Calculated properties

Within PET-MAD-S 1.6 (machine-learned potential), tetragonal Si5C3Ge2 [#119] (+3.6% uniaxial strain along [001]) is found to have an atomic volume of 13.9 Å³ per atom.
Within GGA-PBE, NaLiGe2 [C2/c] is found to have an atomic volume of 26.9 Å³ per atom.
Within DFT-LDA, rhombohedral Nb2Hf3C5 [#166] is found to have an atomic volume of 11.5 Å³ per atom.
trigonal AlGaNP [#156] (+1% biaxial strain in the (0001) plane) was studied in GGA-PBE, where its atomic volume equals 16.0 Å³ per atom.